According to r2SCAN meta-GGA, ordered In0.5Ga0.5P0.5As0.5 (#25) (-2.4% strain applied along the [001] axis) has a d_max from Ga to its first coordination shell of 2.460 Å and a strain averaged over the two transverse directions of 0.832 %.
According to r2SCAN meta-GGA, Ga4Se3S5 (P1) (+1.2% biaxial strain in the (001) plane) has a d_max from Ga to its first coordination shell of 2.479 Å and a strain perpendicular to the (001) plane of -1.500 %.
According to r2SCAN meta-GGA, In5GaAs3PSb2 (#1) (under biaxial strain of +2.4% in the (010) plane) has a d_max from Ga to its first coordination shell of 2.532 Å and a strain perpendicular to the (010) plane of -2.483 %.
According to r2SCAN meta-GGA, TiV2Ga3 (Cmmm) has a d_max from Ga to its first coordination shell of 2.794 Å.
According to r2SCAN meta-GGA, BaAlGaSe4 (#40) (+3% strain applied along the [001] axis) has a d_max from Ga to its first coordination shell of 2.458 Å and a strain averaged over the two transverse directions of -0.706 %.
According to r2SCAN meta-GGA, ordered In0.25Ga0.75As0.5Sb0.5 (#38) (P = 8 GPa) has a d_max from Ga to its first coordination shell of 2.551 Å and a (V − V0)/V0 of -10.38 %.
According to r2SCAN meta-GGA, ordered Ga0.25Al0.75N (#12) (under biaxial strain of -1% in the (001) plane) has a d_max from Ga to its first coordination shell of 2.084 Å and a strain perpendicular to the (001) plane of 0.614 %.
At the r2SCAN meta-GGA level, CdAlGaSe3Te (#1) shows a d_max from Ga to its first coordination shell of 2.612 Å.